Calculated properties

bare α-Al2O3(0001), N atom (bonded to 2 C and Ta; one of 3 alike) of intact adsorbed Ta(NMe2)5, coverage 0.73 per nm² by r²SCAN on r²SCAN+rVV10 geometries (remark: partly dissociated, with a bond stretched by over 18%; at best metastable, as a reacted form is lower) → initial-state Bader charge of N (no core hole) -1.26 e, Bader charge on core-ionised N, counting the hole's positive charge -1.19 e, change in adsorbate Bader electron population from the ground state to the core-hole state (overestimates electron transfer) 0.10, initial-state ΔBE(N 1s) range across like atoms (max − min) 0.23 eV
amorphous 4:1:1 indium-gallium-zinc oxide, O atom (bonded to 3 In and 1 Zn; 2.83 Å from the defect) at interstitial H (charge -1; as a hydroxyl; nearest metals In at 2.5 Å, In at 2.5 Å, Zn at 2.5 Å, In at 2.8 Å and In at 3.0 Å) by LAK on r²SCAN geometries (remark: such values missed their lab check; a learned potential made the glass; metals trap two of the electrons, and in HSE06 such forms are almost never as stable as charge +1; includes a lasting rearrangement of the glass) → C_Q(¹⁷O) 3.23 MHz